Calculated properties

formula & symmetry & system & method & remark & net magnetic moment μ [μB/atom] & measured \\
\hline
HfZr$_2$VTe$_8$ & No. 156 & - & LAK & - & 0.12 & - \\
pyrochlore Sb$_2$Mn$_2$O$_7$ & - & - & PBEsol & not the ground state & 0.55 & - \\
ScBi$_2$FeO$_6$ & No. 146 & +4.5% shear, axes [11$\bar{2}$0] and [0001] & r²SCAN+rVV10 & not the ground state & 0.50 & - \\
Cs$_2$RbVO$_3$ & No. 14 & - & PBE+U & - & 0.00 & - \\
MnZnSe$_2$ & No. 156 & (11$\bar{2}$0) plane strained biaxially by -1.6% & AM05 & - & 1.25 & - \\
KFeSSe & No. 9 & (001) plane strained biaxially by +2.4% & PBE & not the ground state & 0.67 & - \\
Ba$_2$TiRuO$_6$ & No. 123 & under 6 GPa pressure & r2SCAN & - & 0.20 & - \\
PrNi$_2$B$_2$C & No. 139 & (110) plane strained biaxially by +2.4% & PBEsol & doubtful: the cells may be in different spin or electronic states, so their differences needn't come from the stated change & 0.35 & - \\
Ag$_5$NiF$_8$ & No. 166 & - & PBE+U & - & 0.21 & - \\
NiAs-type CrTe & No. 194 & - & PBE & - & 1.95 & saturation moment per atom = 1.2 μB (extrapolated to 0 K) \\
RhCo$_6$Ni & No. 6 & - & PBE & - & 1.39 & - \\
SnTiFe$_2$H$_2$ & No. 38 & - & r2SCAN & doubtful & 0.46 & - \\
HfMo2ReS8 & #156 & - & LDA & - & 0.00 & - \\
Rb$_2$VO$_3$F & No. 62 & - & r2SCAN & - & 0.00 & - \\
spinel NiIn$_2$O$_4$ & - & - & HSEsol & - & 0.29 & - \\
HgVF$_4$ & No. 109 & - & r2SCAN & - & 0.00 & - \\